Computed values

| Compound | Case | Theory | Remark | Average length of the stretching bonds [Å] |
|---|---|---|---|---|
| α-cristobalite SiO2(101) with 4.9 single silanols per nm² | band of the O-H stretch of hydrogen-bonded OH bonded to Si (one mode per cell) at the reacting site after the step O-HfCl2(OH)* + H2O → O-HfCl(OH)2* + HCl (earlier: HfCl4 binds at O-H and loses Cl as HCl, then H2O replaces the grafted group's Cl with OH, releasing HCl), 1.6 nm² cell | GGA-PBEsol | the product may have lower forms | 1.003 |